At the HSE06 level, Cr2Co2NiPt3 (space group Fmmm) (remark: doubtful: the cell isn't fully relaxed) shows a bulk modulus of 163 GPa.
At the GGA-PBEsol level, a neutral Si vacancy (site 2 of 2) in Sn3Ge9Si2 (space group P1) (28-atom cell) shows a density of states within about 0.4 eV of the Fermi level of 0.215 states/eV per atom.
According to r²SCAN, a bismuth substitutional on hafnium (BiHf) (next to 6 Se) in Hf2SnSe4Te2 (space group P3m1) (1 out of 8) has a density of states within about 0.4 eV of the Fermi level of 0.260 states/eV per atom.
At the WC level, ZrPtGe (space group Pnma) shows a calculated band gap of 0.00 eV.
According to r²SCAN, a Pt4AuSn(001) slab (space group P21/m) (d_slab = 13.8 Å) has a surface energy of 1.09 J/m2.
According to HSE06, BaSrZn2SiSn (space group P3m1) has a density of states within about 0.4 eV of the Fermi level of 0.223 states/eV per atom.
According to GGA-PBEsol, La4NP2Bi (space group Cmcm) has a lattice constant a of 4.181 Å, a lattice constant b of 14.64 Å, a lattice constant c of 14.61 Å, a density of 6.243 g/cm³, a mean distance to the nearest neighbour of 2.686 Å and a mean distance from Bi to its 6 nearest neighbours of 3.446 Å.
At the r2SCAN0 level, I substituting for S (site 2 of 2) in K2CdSnS4 (space group C2) (25% I) shows a calculated gap between filled and empty levels of 1.560 eV, a net spin moment of the cell of 0.997 μB and a largest spin moment on one atom of 0.287 μB.
According to r2SCAN-L, a neutral Si vacancy (site 1 of 3) in La2Pd3AlSi4 (space group P-4m2) (40-atom cell) has a density of states within about 0.4 eV of the Fermi level of 0.381 states/eV per atom.
At the HSE06 level, InAl3P3Sb (space group Pm) shows a hole mass (harmonic mean over directions) of 0.254 m_e.
According to BEEF-vdW, Ta5W4Mo (space group P4/mmm) has a density of states within about 0.2 eV of the Fermi level of 0.718 states/eV per atom.
At the GGA-PBEsol level, a neutral zinc-site vacancy (VZn) in Ca6ZnAl (space group C2/m) (relative to the pure elements, supercell of 32 atoms) shows a defect formation energy of 0.90 eV.
At the HSE06+D3 level, GaSeF (space group Pnnm) shows a calculated band gap of 3.83 eV.
At the GGA-PBEsol level, GeScBiTe4 (space group I-4m2) shows a highest zone-centre vibration of the computed cell of 218.5 cm⁻¹.
At the SevenNet-0 (machine-learned potential) level, CuZrF6 (space group C2/m) (remark: without LO-TO splitting) shows a top optical phonon of 596 cm-1.
According to r²SCAN, BaAu2GaSi (space group P4/nmm) has a lattice constant a of 4.574 Å, a lattice constant c of 10.47 Å, a density of 9.534 g/cm³, a mean distance to the nearest neighbour of 2.774 Å and a shortest distance between two atoms of 2.556 Å.
According to HSEsol, a LaNi2Ga(10-10) slab (space group P63/mmc) (d_slab = 10.8 Å) has a calculated band gap of 0.00 eV.
According to WC, Ga3N2P (space group C2) has a calculated band gap of 0.97 eV.
At the PBEsol+DMFT level, La3Ru2Zn9 (space group C2/m) shows a largest lasting moment of a d shell in the paramagnet of 0.121 μB and a largest instantaneous moment of a d shell of 1.404 μB.
According to HSE06, the (10-11) surface of MgAg3In3 (space group R-3) (12.7 Å film) (remark: doubtful: it includes the strain energy of another functional's geometry) has a surface energy of 0.76 J/m2.
At the HISS level, a ScHf4Zn5(101) slab (space group P4/mmm) (d_slab = 9.6 Å) shows a work function of 3.82 eV.
At the LDA level, Co2AgSb4 (space group C2/m) shows a density of states within about 0.4 eV of the Fermi level of 0.530 states/eV per atom.
According to HSE06, Hf3Sc3Ru4Ni2 (space group I4/mmm) has an energy of formation of -0.80 eV/atom.
At the HSE12 level, Cs2TlAs (space group Amm2) shows a calculated smallest direct gap of 0.853 eV.